Computed values

- gaseous ZnCl(OAc)⁻, doublet, anion of: (acetato)chlorozinc: ωB97X-D3(BJ) Zn Hirshfeld charge 0.09 e, Cl Hirshfeld charge -0.51 e, Hirshfeld charge on the acetato ligand -0.58 e, Hirshfeld spin population on the Zn atom 0.81, Hirshfeld spin population on the Cl atom 0.08, Hirshfeld spin population on the acetato ligand 0.10
- amorphous Al2O3 with 7.2 F per nm², ligand transfer F* + SiCl2(CH3)2 → Cl* + SiFCl(CH3)2, which hands Cl to a top Al atom (originally bonded to 2 O and 2 F), 1.11 nm² cell: r2SCAN+rVV10 (remark: not checked against measurements; one patch of a glass that a learned potential made; the surface is metastable, as it has a lower form) reactant adsorption energy before reaction (negative means binding) -0.76 eV, ΔE (separated reactants → separated products) -0.24 eV, energy change from the separated reactants to the products as adsorbed, desorption not included -0.92 eV, product desorption energy 0.68 eV
- Co (Fm-3m), substitutional Si dopant: RPBE local moment of the impurity atom -0.1 Bohr magnetons, difference in total spin moment between the defective and perfect supercells, M(defect) − M(perfect) -3.2 Bohr magnetons
- pre-reaction complex of the gas-phase insertion PtCl2(CO)2 + SiF2 → Pt(SiClF2)Cl(CO)2, spin multiplicity 1: ωB97X-D3(BJ) entropy relative to the separated reactants at 298 K and 1 bar -150.7 J/(mol K), total Hirshfeld charge of the reactant 1 fragment 0.20 e